| Compound | Space group | Theory | Result |
|---|---|---|---|
| InLi₂RbCl₆ | R-3, #148 | r²SCAN+rVV10 | direction-averaged hole mass m_h (harmonic mean) 1.613 mₑ |
| HgBe₃Te₄ | P-43m, #215 | DFT (PBEsol) | direction-averaged hole mass m_h (harmonic mean) 0.260 mₑ; Voigt–Reuss–Hill shear modulus 28.37 GPa; aggregate Young's modulus Y (VRH) 72.68 GPa; c11 82.78 GPa; c12 41.57 GPa; c44 35.15 GPa |